DFT results

Compound  System  Functional  Remark  ¹⁷O quadrupole coupling constant (C_Q) [MHz]  Electric-field-gradient (EFG) asymmetry η
amorphous InGaZnO4  O atom (bonded to 4 In; 3.50 Å from the defect) at an O vacancy (charge +2; the missing O was bonded to 1 In and 2 Zn; nearest metals In at 2.2 Å, Zn at 2.4 Å, Zn at 2.5 Å, Ga at 2.7 Å and Ga at 2.8 Å)  r²SCAN  such values missed their lab check; a learned potential made the glass  3.89  0.48